Compound, Symmetry, System, Functional, Volume [Å³/atom]
Li2Po, Fm-3m, -, PBEsol+SOC, 24.8
Ga2S2Se, Cc, (001) in-plane biaxial strain of -1%, LDA, 21.5
MoRu2W, P4/mmm, -, PET-OMat-S (machine-learned potential), 14.9
AsBGaN, P-6m2, at p = 2 GPa, r2SCAN+D3(BJ), 15.1
PtS3TeZr, P3m1, (0001) in-plane biaxial strain of +0.5%, HSE06+D3(BJ), 21.4
AsCo2SbSe2, P2_1, -, r2SCAN, 16.9
half-Heusler TiPtGe, F-43m, -3% biaxial strain in the (110) plane, mBEEF, 16.6
Cd6PdPtSr2, Amm2, -, HSE06, 25.2
ZnAsInS4, Imma, -, PBEsol, 20.6
Al3CuPtRh, I4/mmm, -, r2SCAN, 13.5
TaTiW4, Cmmm, -, EAM (force field), 16.4
Ag2In, Cmcm, -, BEEF-vdW, 20.5